Simulation summary

compound  symmetry  system  functional  volume [A^3/atom]
V₂Te  No. 129  -  HSE06+D3(BJ)  16.4
Na2LiTlI4  Cmmm  -0.5% biaxial strain in the (010) plane  LDA  30.8
LaTi₂MgC  No. 123  -  SCAN+rVV10  19.5
HgCu₂Bi  No. 59  -  N12  19.7
Cu₃TaSeS₂Te  No. 8  -  r2SCAN  22.6
NaCaCoH₆  No. 216  -  PBEsol  9.1
Cu₂In₂SSe₃  No. 5  -  PET-MAD-S 1.6 (machine-learned potential)  23.7
Ge₄Si  No. 139  -  BLYP  22.5
Ti₂TaMo₃  No. 10  -  PBEsol  15.7
Mg₃ZnS₄  No. 121  -  PBEsol  21.7
NbRh₂Pd  No. 123  -  WC  14.6
TiNiIrSn  No. 119  -  SevenNet-0 (machine-learned potential)  15.3